First-principles data

- clean tungsten (110) surface, reaction ZrCp(NMe2)3 → C11H22N3Zr* + H* (by C-H scission; ZrCp(NMe2)3 = (cyclopentadienyl)tris(dimethylamido)zirconium) at a full inhibitor layer of aniline (bound by aniline → C6H6N* + ½ H2; 2.7 per nm²), less one molecule per cell,, 1.48 nm² slab cell, gas phase at 10 Pa: transition-state theory on optB88-vdW//r2SCAN+rVV10 (remark: not checked against measurements; assumes that the H is carried off; with estimated vibrations) log10 of the net rate per site in s⁻¹, ignoring competing reactions (150 °C) 2.1, log10 of the net rate per site in s⁻¹, ignoring competing reactions (250 °C) 0.4, log10 of the net rate per site in s⁻¹, ignoring competing reactions (350 °C) -0.8
- hydroxylated wurtzite ZnO(0001) (5.6 bridging OH/nm²), reaction MoO2Cl2 → MoO2Cl* + Cl* at a full inhibitor layer of (dimethylamino)trimethylsilane (bound by SiMe3(NMe2) + H* → SiC3H9* + C2H7N; 2.8 per nm²), 1.44 nm² slab cell, gas phase at 10 Pa: transition-state theory on optB88-vdW//r2SCAN+rVV10 (remark: not checked against measurements; from a constrained structure, not a true saddle; the polar slab has an unscreened field; the top may be a constrained point on the way into the layer; with estimated vibrations) Arrhenius activation energy of the reaction from the adsorbed state (400 °C) 0.74 eV, log10 of the rate constant of the reaction from the adsorbed state in s⁻¹ (400 °C) 5.6, log10 of the forward rate per site in s⁻¹, ignoring the reverse reaction (400 °C) -5.0